BiMn$_{3}$O$_{8}$ (space group P4$_{3}$32)
functional: DFT-r2SCAN
mean spins with what they induce (Mn): 2.66 μB

CaAg$_{3}$Fe$_{4}$O$_{12}$ (space group Im$\bar{3}$)
functional: DFT-r2SCAN
mean spins with what they induce (Fe): 4.46 μB